r²SCAN+rVV10 gives a surface F atom (bonded to Hf; 0.5 Å below the adsorbate-free surface's top heavy atom) beside intact adsorbed NH3 on surface-fluorinated ($\bar{1}$11)-oriented monoclinic HfO$_{2}$ (fluorine areal density 18.3 nm⁻²) (coverage 0.76 per nm²) (remark: the surface is metastable, as it has a lower form; a bond of the surface opens) a F–Hf bond length of 1.92 angstrom.
r²SCAN+rVV10 gives an F atom (bonded to Hf; one of 4 alike) of intact adsorbed HfF4 on β-Si3N4(0001) with 6.0 F and 6.0 NH per nm² (coverage 0.67 per nm²) a F–Hf bond length of 1.91 angstrom and a height above the topmost non-hydrogen atom of the adsorbate-free surface of 2.0 angstrom.